DFT results

crystal, symmetry, method, result
hexagonal Zr2Hf3Sc, P-62m, HSE06, enthalpy of formation -0.02 eV atom⁻¹
cubic Al4Rh3Cu, Im-3m, HISS, volume per atom 13.0 Å³/atom